DFT results

amorphous SiO₂ with 4.1 OH groups/nm², C atom (in C6H18N3Ta; bonded to 3 H and N; one of 6 alike) of the adsorbed product of the step O-H* + O-Ta(NMe2)4* → (O)2Ta(NMe2)3* + HNMe2 (earlier: Ta(NMe2)5 binds at O-H and loses NMe2 as HNMe2), coverage 0.69 per nm² / HSE06 ΔSCF on r2SCAN+rVV10 geometries (remark: its lab check passed, but had no case like this; one small patch, and a learned potential made the glass; the surface is metastable, as it has a lower form; the product may have lower forms) / C 1s BE (vs. E_vac of the adsorbate-free surface, one-point calibration to experiment): 290.95 eV
hydroxylated (1̄11) surface of monoclinic ZrO₂ with 4.5 bridging OH groups per nm², C atom (bonded to 2 H and 2 C; one of 2 alike) of intact adsorbed BuSH, coverage 0.75 per nm² / PBEsol ΔSCF on r2SCAN+rVV10 geometries (remark: its lab check passed, but had no case like this; at best metastable, as a reacted form is lower; a bond of the surface opens) / C 1s BE (vs. E_vac of the adsorbate-free surface, one-point calibration to experiment): 289.63 eV
Ge(100)-(2×1), with one H on each dimer atom, C atom (in C4H10AlO; bonded to 3 H and C; one of 2 alike) of the adsorbed product of the step Ge-H* + AlMe2(OiPr) → Ge-AlMe(OiPr)* + CH4, coverage 0.78 per nm² / r2SCAN ΔSCF on r2SCAN+rVV10 geometries (remark: its lab check passed, but had no case like this; the product may have lower forms) / C 1s BE (vs. E_vac of the adsorbate-free surface, one-point calibration to experiment): 289.32 eV
Ir(111)-(2×2)-O (θ = 1/4, fcc sites), C atom (bonded to 3 H and N) of intact adsorbed MeNH2, coverage 0.98 per nm² / RPBE ΔSCF on r2SCAN+rVV10 geometries (remark: its lab check passed, but had no case like this) / BE(C 1s) relative to the Fermi edge with single-line experimental calibration: 285.57 eV